| crystal | symmetry | system | functional | remark | result |
|---|---|---|---|---|---|
| a-InGaZnO (In:Ga:Zn = 5:1:6) | - | Zn atom (bonded to 4 O; 3.96 Å from the defect) at an O vacancy (charge 0; the missing O was bonded to 1 In, 1 Ga and 1 Zn; nearest metals Ga at 1.5 Å, Zn at 1.7 Å, In at 2.4 Å, Zn at 3.2 Å and In at 3.7 Å) | HSE06 on r2SCAN geometries | such values missed their lab check; a learned potential made the glass | ⁶⁷Zn NQCC (C_Q) -19.7 MHz |
| diamond cubic Si | Fd-3m | Te–H defect pair (Te_Si–H_i), charge +1, C3v symmetry, local vibrational mode: the 2nd highest of 2, a bend or wag of H across its bond to Si, 2-fold degenerate | PBEsol at r2SCAN's lattice | - | harmonic wavenumber for a supercell of 64 lattice sites with single-k-point sampling 751 cm^-1 |
| amorphous InGaZnO4 (cooled at 270 K/ps) | - | O atom (neighbours Ga at 1.90 Å (which has 5 O), Ga at 2.00 Å (5 O), In at 2.16 Å (4 O); 3.54 Å from the defect) at an O vacancy holding one H (charge 0; as H on metal; the missing O was bonded to 2 In and 1 Ga; nearest metals In at 2.0 Å, Zn at 2.2 Å, Zn at 2.6 Å, Zn at 2.7 Å and Ga at 2.9 Å) | HSE06 on r2SCAN geometries | not checked against measurements; a learned potential made the glass; it may ionize in a larger cell | oxygen-17 isotropic hyperfine coupling (HFC) -66.5 MHz; principal value of A(¹⁷O) with the smallest magnitude -55.4 MHz; principal ¹⁷O hyperfine coupling constant of intermediate magnitude -55.8 MHz; ¹⁷O hyperfine tensor eigenvalue of greatest magnitude -88.2 MHz |
| hydroxylated α-Al2O3(0001) with 15.3 × 10¹⁴ bridging OH cm⁻², after replacing 15.3 × 10¹⁴ OH cm⁻² by Cl | - | removal of one surface atom as AlCl3(g), cell area 1.37 nm² | rev-vdW-DF2//r2SCAN+rVV10 | not checked against measurements; a rebuilt layer, which a real surface needn't reach; an upper bound | energy required for removal at the least strongly held site found, any ligands being taken from the surface 0.93 eV |
| Ga_In-H complex near the amorphous Al2O3/bixbyite In2O3(001) interface | - | in bixbyite In2O3, 3.7 Å from interface 1 | DFT (r2SCAN) | one site in one model; not checked against measurements | H binding energy E_b (vs. free atom, E_F at the bixbyite In2O3 VBM, positive = bound) 4.38 eV; binding energy with respect to free atomic hydrogen for a mid-gap Fermi level in bixbyite-type In2O3 (positive means favourable) 3.54 eV; energy released on binding a free H atom with the Fermi level at the bottom of the conduction band of bixbyite In2O3 2.71 eV |
| amorphous In-Ga mixed oxide with a molar In-to-Ga ratio of 1:1 | - | O atom (bonded to 1 In and 2 Ga; 2.82 Å from the defect) at an O vacancy holding one H (charge +1; as H on metal; the missing O was bonded to 2 In and 1 Ga; nearest metals In at 1.8 Å, In at 2.0 Å, Ga at 2.8 Å, In at 3.6 Å and Ga at 3.7 Å) | DFT (r2SCAN) | not checked against measurements; a learned potential made the glass; includes a lasting rearrangement of the glass; without the cell's charged background, about 0.2 eV higher per unit of positive charge; with the core hole its sign may differ | O 1s binding energy shift without final-state effects, relative to the O average in the defect-free film 0.21 eV; change in the atom's initial-state O 1s binding energy on introducing the defect -0.04 eV |
| the reaction C2H2* → 2 CH* on Mo(110) | - | - | rev-vdW-DF2 | not checked against measurements | reaction energy with each species adsorbed separately -0.02 eV |
| PhEt-covered ruthenium (10-11) surface | - | 1.59 nm² cell, PhEt: ethylbenzene | r2SCAN+rVV10//rev-vdW-DF2 | not checked against measurements | coverage-averaged adsorption energy at 0.6/nm², per adsorbate, negative when stable -3.29 eV; coverage-averaged adsorption energy at 1.3/nm², per adsorbate, negative when stable -3.16 eV; coverage-averaged adsorption energy at 1.9/nm², per adsorbate, negative when stable -3.02 eV; coverage-averaged adsorption energy at 2.5/nm², per adsorbate, negative when stable -2.84 eV |
| Ga3≡N• dangling bond near the SiO2/polar GaN interfaces | - | 0.9 Å into the GaN from interface 2, the N face, (000-1), of GaN against SiO2, total charge 0, reaction: N• + H2 → N-H + H | RPBE + transition-state theory with a kT/h prefactor | one path at one site in one model; a higher saddle may be missing; not checked against measurements | log10 of the forward rate constant (s⁻¹) from the ZPE-corrected barrier at 125 °C -5.2; log10 of the forward rate constant (s⁻¹) from the ZPE-corrected barrier at 400 °C 2.4; log10 k_r (s⁻¹, ZPE-corrected, T = 125 °C) -7.6; log10 k_r (s⁻¹, ZPE-corrected, T = 400 °C) 1.0 |
| amorphous In-Ga-Zn oxide (In:Ga:Zn = 3:1:1) | - | O atom (bonded to 3 In and 1 Ga; 2.99 Å from the defect) at interstitial H (charge -1; as a hydroxyl; nearest metals In at 2.5 Å, In at 2.6 Å, In at 2.7 Å, Zn at 2.8 Å and In at 2.8 Å) | DFT (r2SCAN) | not checked against measurements; a learned potential made the glass; metals trap two of the electrons, and in HSE06 such forms are almost never as stable as charge +1; includes a lasting rearrangement of the glass; without the cell's charged background, about 0.2 eV higher per unit of positive charge; with the core hole its sign may differ | O 1s binding energy shift without final-state effects, relative to the O average in the defect-free film 0.01 eV; change in the atom's initial-state O 1s binding energy on introducing the defect -0.27 eV |
| Σ49 (853)[-111] symmetric tilt grain boundary in fcc Al | - | - | PBEsol + Landauer transport | the same calculation in r2SCAN missed its lab check | RA product 0.325 fΩ m²; electron reflection coefficient R (mean) 32.6 %; G/A (Landauer) 1.001 ×10¹⁵ S/m² |
| amorphous Si3N4 with 4.3 NH2 and 4.3 NH per nm² | - | reaction MoOF4 → MoOF3* + F* (opening one of the surface's Si-N bonds), 1.16 nm² cell, gas at 10 Pa | transition-state theory on HSE06-D3(BJ)//r2SCAN+rVV10 | r2SCAN+rVV10 missed its lab check on sticking probabilities; an electron probably moves on adsorption; its edge-sharing tetrahedra may be unusually reactive; one patch of a glass that a learned potential made; the slab has a lower form | log10 of the surface reaction rate constant relative to the adsorbed state, k in s⁻¹, T = 250 °C 5.2 |